PET-OMat-S (machine-learned potential) predicts that In<sub>4</sub>AlPAs<sub>4</sub> in #44 has a S-wave velocity of the polycrystalline material of 2.418 km s⁻¹ and a Debye characteristic temperature from elastic data of 265.2 K.
r2SCAN+rVV10 predicts that substitutional Ga on the Sn site (site 3 of 3) in SnSi<sub>3</sub> in #146 (sublattice concentration 1/6) has a calculated largest gap near E<sub>F</sub> of 0.382 eV and a calculated gap between the highest occupied and lowest unoccupied levels of 0.000 eV.